Compound & System & Functional & Remark & Result \\
\hline
Ru(C$_2$H$_5$)Cl$_3$ on Ru(0001) & - & RPBE//rev-vdW-DF2 & the same calculation in rev-vdW-DF2 missed its lab check & formation energy (against Ru(s), CH4(g), HCl(g) and H2(g)) 0.24 eV \\
absorbed moisture (a single H2O, molecular or as two -OH groups) in low-density amorphous InGaZnO$_4$ at 4.75 g/cc & at a site beside a void where it rests at charge 0 as two hydroxyls, with O bonded to Ga at 1.89 Å, Ga at 2.19 Å, and O bonded to Zn at 1.88 Å, In at 2.20 Å, Fermi level at the conduction band minimum, against water vapour & HISS & a learned potential made the glass; not checked against measurements, and a related check on crystals missed; without dispersion; one site in one model; includes a lasting rearrangement of the glass & formation energy (charge 0) -1.43 eV \\
atomic O adsorbed on Mo(110) precovered with 10.7 F per nm² & 1.12 nm² cell & RPBE//rev-vdW-DF2 & the same calculation in rev-vdW-DF2 missed its lab check on clean surfaces; the layer has a lower arrangement that the search missed & formation energy (against H2O(g) and H2(g)) -1.12 eV; change in adsorption energy from the clean surface (positive if weaker) 0.28 eV \\
cyclic CH$_2$CH$_2$CH$_2$CH$_2$CH$_2$CH$_2$CH$_2$CH adsorbed on the Rh(211) surface & - & optB88-vdW//rev-vdW-DF2 & the same calculation in rev-vdW-DF2 missed its lab check & formation energy (against CH4(g) and H2(g)) 4.78 eV \\